(110)-oriented face-centered cubic Co surface, 3.7 Å film by PBE → average nearest-neighbor distance 2.323 angstrom, vertical distance between the film's topmost and bottommost nuclei 2.267 angstrom, shortest interatomic distance d_min 2.267 angstrom
(100)-oriented tetragonal CeIr₂P₂ surface (P4/nmm), 4.1 Å film by PBEsol → average nearest-neighbor distance 2.408 angstrom, vertical distance between the film's topmost and bottommost nuclei 2.592 angstrom, shortest interatomic distance d_min 2.294 angstrom
monoclinic BiSb₃Se₂Te₄ (Cm), nanosheet, 2 layers by PBE+D3(BJ) → average nearest-neighbor distance 2.979 angstrom, z_max − z_min of the atomic positions 17.00 angstrom, average layer spacing d_avg 9.876 angstrom
(101̄0)-oriented rhombohedral MgAg surface (R3̄m), 6.1 Å film by PBEsol → average nearest-neighbor distance 2.790 angstrom, vertical distance between the film's topmost and bottommost nuclei 5.231 angstrom, shortest interatomic distance d_min 2.757 angstrom
(001)-oriented tetragonal LiScO₂ surface (P4₁2₁2), 6.6 Å film by r2SCAN → average nearest-neighbor distance 1.909 angstrom, vertical distance between the film's topmost and bottommost nuclei 5.000 angstrom, shortest interatomic distance d_min 1.852 angstrom
monoclinic As₂Se₃ (C2/m), nanosheet, 2 layers by PBE+D3(BJ) → average nearest-neighbor distance 2.529 angstrom, z_max − z_min of the atomic positions 12.44 angstrom, average layer spacing d_avg 6.622 angstrom
Au3Li (Pm-3m), (111) surface, 11.5 Å film by PBEsol → average nearest-neighbor distance 2.793 angstrom, vertical distance between the film's topmost and bottommost nuclei 9.722 angstrom, shortest interatomic distance d_min 2.766 angstrom
(100)-oriented orthorhombic ordered In₀.₄Ga₀.₂Al₀.₄Sb surface (Imm2), 6.8 Å film by PBE → average nearest-neighbor distance 2.726 angstrom, vertical distance between the film's topmost and bottommost nuclei 5.274 angstrom, shortest interatomic distance d_min 2.671 angstrom
(100)-oriented antiferrodistortive SrTiO₃ surface, 8.2 Å film by PBEsol → average nearest-neighbor distance 1.991 angstrom, vertical distance between the film's topmost and bottommost nuclei 7.502 angstrom, shortest interatomic distance d_min 1.753 angstrom
(112̄0)-oriented rhombohedral ordered Ga₀.₄Al₀.₆P₀.₈As₀.₂ surface (R3m), 3.9 Å film by PBEsol → average nearest-neighbor distance 2.304 angstrom, vertical distance between the film's topmost and bottommost nuclei 2.612 angstrom, shortest interatomic distance d_min 2.282 angstrom
MgZn2O3 (P3m1), (11-20) surface, 6.5 Å film by PBE → average nearest-neighbor distance 1.920 angstrom, vertical distance between the film's topmost and bottommost nuclei 4.911 angstrom, shortest interatomic distance d_min 1.863 angstrom
Fe₃Co, film with its surfaces parallel to the (010) planes, about 8 Å thick ({110} on the underlying cubic axes), with Pd for the outermost Co by PBE → average nearest-neighbor distance 2.429 angstrom, z_max − z_min of the atomic positions 6.252 angstrom, first-neighbor distance from a substitutional site to the film's host atoms 2.552 angstrom
(101)-oriented L10 NiFe surface (P4/mmm), 12.3 Å film by PBE → average nearest-neighbor distance 2.486 angstrom, vertical distance between the film's topmost and bottommost nuclei 10.24 angstrom, shortest interatomic distance d_min 2.475 angstrom
YSc (P-6m2), (11-20) surface, 3.4 Å film by PBEsol → average nearest-neighbor distance 3.213 angstrom, vertical distance between the film's topmost and bottommost nuclei 2.008 angstrom, shortest interatomic distance d_min 3.213 angstrom
HfZrMo2C4 (C2/m), (010) surface, 4.7 Å film by PBEsol → average nearest-neighbor distance 2.107 angstrom, vertical distance between the film's topmost and bottommost nuclei 3.198 angstrom, shortest interatomic distance d_min 2.040 angstrom
wurtzite ZnTe (P63mc), (11-20) surface, 6.4 Å film by LDA → average nearest-neighbor distance 2.553 angstrom, vertical distance between the film's topmost and bottommost nuclei 4.558 angstrom, shortest interatomic distance d_min 2.533 angstrom
(100)-oriented tetragonal LaZnSbO surface (P4/nmm), 4.2 Å film by r2SCAN → average nearest-neighbor distance 2.419 angstrom, vertical distance between the film's topmost and bottommost nuclei 3.250 angstrom, shortest interatomic distance d_min 2.235 angstrom
orthorhombic ZrGeTe₄ (Cmc2₁), nanosheet, 1 layer by PBE+D3(BJ) → average nearest-neighbor distance 2.741 angstrom, z_max − z_min of the atomic positions 7.409 angstrom, a-axis length 3.980 angstrom, lattice parameter b 10.91 angstrom
(101)-oriented tetragonal Cu₂Al₃ surface (I4/mmm), 8.2 Å film by PBEsol → average nearest-neighbor distance 2.518 angstrom, vertical distance between the film's topmost and bottommost nuclei 7.282 angstrom, shortest interatomic distance d_min 2.441 angstrom
(010)-oriented orthorhombic ordered Zr₀.₅Ti₀.₅Si₂ surface (Amm2), 7.2 Å film by PBEsol → average nearest-neighbor distance 2.491 angstrom, vertical distance between the film's topmost and bottommost nuclei 5.937 angstrom, shortest interatomic distance d_min 2.377 angstrom
(100)-oriented orthorhombic ordered Ge₀.₅Sn₀.₅O₂ surface (Cmmm), 6.5 Å film by PBE → average nearest-neighbor distance 1.911 angstrom, vertical distance between the film's topmost and bottommost nuclei 6.366 angstrom, shortest interatomic distance d_min 1.795 angstrom
rhombohedral PdPtAsI (R3m), nanosheet, 3 layers by PBE+D3(BJ) → average nearest-neighbor distance 2.558 angstrom, z_max − z_min of the atomic positions 15.96 angstrom, average layer spacing d_avg 6.169 angstrom
(0001)-oriented hexagonal Hf₃Sb surface (P6₃/mmc), 5.2 Å film by PBE → average nearest-neighbor distance 2.996 angstrom, vertical distance between the film's topmost and bottommost nuclei 3.111 angstrom, shortest interatomic distance d_min 2.949 angstrom
TiNbGe4 (F222), (110) surface, 8.6 Å film by PBEsol → average nearest-neighbor distance 2.583 angstrom, vertical distance between the film's topmost and bottommost nuclei 7.724 angstrom, shortest interatomic distance d_min 2.527 angstrom
AuCd (P-6m2), (11-20) surface, 7.6 Å film by PBEsol → average nearest-neighbor distance 2.819 angstrom, vertical distance between the film's topmost and bottommost nuclei 6.184 angstrom, shortest interatomic distance d_min 2.793 angstrom
ordered W₀.₅Mo₀.₅Te₂, nanosheet by PBE → average nearest-neighbor distance 2.731 angstrom, z_max − z_min of the atomic positions 3.618 angstrom, a-axis length 3.548 angstrom, lattice parameter b 6.145 angstrom, mean bond length at the Te site for 3-fold coordination 2.733 angstrom
Ti6C5N (C2/m), (010) surface, 13.5 Å film by LDA → average nearest-neighbor distance 2.078 angstrom, vertical distance between the film's topmost and bottommost nuclei 12.00 angstrom, shortest interatomic distance d_min 1.979 angstrom
InGaS3 (R3c), (11-20) surface, 6.4 Å film by PBEsol → average nearest-neighbor distance 2.323 angstrom, vertical distance between the film's topmost and bottommost nuclei 5.663 angstrom, shortest interatomic distance d_min 2.207 angstrom
(112̄0)-oriented rhombohedral ordered In₀.₄Ga₀.₂Al₀.₄As surface (R3m), 8.3 Å film by PBEsol → average nearest-neighbor distance 2.493 angstrom, vertical distance between the film's topmost and bottommost nuclei 7.181 angstrom, shortest interatomic distance d_min 2.429 angstrom
KLaPdO3 (C2/m), (100) surface, 6.5 Å film by PBE → average nearest-neighbor distance 2.270 angstrom, vertical distance between the film's topmost and bottommost nuclei 4.145 angstrom, shortest interatomic distance d_min 2.020 angstrom
rock-salt CdS (Fm-3m), (110) surface, 13.4 Å film by PBEsol → average nearest-neighbor distance 2.631 angstrom, vertical distance between the film's topmost and bottommost nuclei 11.51 angstrom, shortest interatomic distance d_min 2.575 angstrom
(001)-oriented MnP-type NiSi surface, 5.6 Å film by PBE → average nearest-neighbor distance 2.254 angstrom, vertical distance between the film's topmost and bottommost nuclei 4.163 angstrom, shortest interatomic distance d_min 2.235 angstrom